Crystal  Theory  Remark  Nearest-neighbour Nb–Te distance in charge state +1 [Å]  net Bader charge of Nb in the +1 charge state [e]  Total magnetic moment (spin only) in charge state 0 [Bohr magnetons]  Nearest-neighbour Nb–Te distance in charge state 0 [Å]  net Bader charge of Nb in the 0 charge state [e]  Total magnetic moment (spin only) in charge state -1 [Bohr magnetons]
Nb_Mo with an adjacent Te vacancy in freestanding single-layer 2H-MoTe2  HSE06  such sites, shapes and spins missed their lab check  2.69  1.15  1  2.72  1.10  0.0